First-principles data

rev-vdW-DF2 gives trigonal SbSe2 (P-3m1, trigonal) a volume of 25.8 A^3/atom.
PBEsol gives tetragonal Nb4P5 (I4/m, tetragonal) (+1% biaxial strain in (001), no Poisson relaxation) a DOS near E_F (about ±0.2 eV) of 0.534 states/eV per atom, a strain energy E_s of 3.272 meV/atom and a half-trace of the in-plane stress tensor (compression negative) of 3.503 GPa.